Compound & Case & Method & Remark & Zn 2p BE shift vs. mean Zn BE of the defect-free film [eV] \\
\hline
low-density non-crystalline InGaZnO4 (mass density 4.75 g/cm³) & Zn atom (with a share of the trapped electrons; neighbours O at 1.92, 2.09 and 2.09 Å; nearest metal Zn at 2.32 Å; 2.51 Å from the defect) at interstitial H (charge -1; as a hydroxyl; nearest metals Zn at 2.4 Å, Zn at 2.4 Å, Zn at 2.5 Å, Zn at 2.5 Å and Ga at 2.6 Å) & LAK ΔSCF on r²SCAN geometries & not checked against measurements; a learned potential made the glass; it may ionize in a larger cell; metals trap two of the electrons, and in HSE06 such forms are almost never as stable as charge +1; without the cell's charged background, about 0.2 eV higher per unit of positive charge & -0.44 \\